## α-cristobalite SiO2(101) with 4.9 single silanols per nm², reaction Ga-O-H* + AlMe3 → Ga-O-AlMe2* + CH4 (next cycle's ligand exchange; following O-H* + GaMe3 → O-GaMe2* + CH4 and then O-GaMe2* + H2O → O-GaMe(OH)* + CH4 and then O-GaMe(OH)* + H2O → O-Ga(OH)2* + CH4; the grafted Ga is bonded to one O and one OH of the surface), 1.63 nm² cell
transition-state theory on rev-vdW-DF2//r2SCAN+rVV10 results
remark: r2SCAN+rVV10 missed its lab check on barriers; the starting surface has a lower form
log10 reaction rate (s⁻¹ per free site, from the gas, 1 Torr, 300 °C): 4.4
log10 reaction rate (s⁻¹ per free site, from the gas, 1 Torr, 400 °C): 3.7
log10 of the rate constant (s⁻¹) for reaction from the adsorbed state at 100 °C: 4.3
log10 of the rate constant (s⁻¹) for reaction from the adsorbed state at 200 °C: 6.1
log10 of the rate constant (s⁻¹) for reaction from the adsorbed state at 300 °C: 7.3
log10 of the rate constant (s⁻¹) for reaction from the adsorbed state at 400 °C: 8.2